- LiPr2Se3H (#71): DFT-r2SCAN density of states within about 0.2 eV of the Fermi level 0.507 states/eV per atom, spin polarisation near the Fermi level 93.97 %, largest spin moment on one atom 2.088 μB
- LaCaAuAg (F-43m), on the lattice of SrCaAuAg: HISS density of states within about 0.2 eV of the Fermi level 0.721 states/eV per atom, mean Fermi velocity 5.377 10⁵ m/s
- AgZr2Al (#123), in the MgZr2Al lattice: r2SCAN+rVV10 density of states within about 0.2 eV of the Fermi level 0.931 states/eV per atom, mean Fermi velocity 3.853 10⁵ m/s
- MnCo7 (#225): DFT (LDA) density of states within about 0.2 eV of the Fermi level 1.770 states/eV per atom, spin polarisation near the Fermi level 13.39 %, largest spin moment on one atom 1.329 μB
- CuAl7 (Fmmm): r2SCAN+SOC density of states within about 0.2 eV of the Fermi level 0.322 states/eV per atom
- GaGeSb (P-3m1): WC density of states within about 0.2 eV of the Fermi level 0.079 states/eV per atom
- CaRu3SnGe (#187): DFT-HSE06 density of states within about 0.2 eV of the Fermi level 0.438 states/eV per atom, spin polarisation near the Fermi level -9.32 %, largest spin moment on one atom 0.687 μB
- Zr2MgAl (#65), in the Zr2ZnAl lattice: PBEsol+SOC density of states within about 0.2 eV of the Fermi level 0.805 states/eV per atom